Computed values

We ran r2SCAN+D3(BJ) on the point defect Si_Ga (next to 1 In and 3 Se) in In₂GaTeSe₂ (space group P3m1) (16.7% Si substitution) (remark: doubtful: the moment doesn't fit the electron count, so bands are partly filled on this k-mesh) and found that its M_tot per cell is 0.500 Bohr magnetons and its highest spin moment of any atom is 0.059 Bohr magnetons.
We ran HSE06+D3(BJ) on P substituting for S (next to 2 Mo and 1 V) in V2TiMoS8 (space group Pmm2) (12.5% P) and found that its M_tot per cell is 1.671 Bohr magnetons and its highest spin moment of any atom is 1.653 Bohr magnetons.
When the point defect Si_Al in SrBi₂Al₂O₇ (space group R32) (1 out of 8) is calculated with PBEsol+D3 (remark: doubtful), the M_tot per cell is 0.500 Bohr magnetons and the highest spin moment of any atom is 0.077 Bohr magnetons.
We ran DFT-r2SCAN on the point defect Ni_Ta in Ba₃SrTa₂O₉ (space group P-3m1) (1 out of 4) and found that its M_tot per cell is 1 Bohr magnetons and its highest spin moment of any atom is 0.227 Bohr magnetons.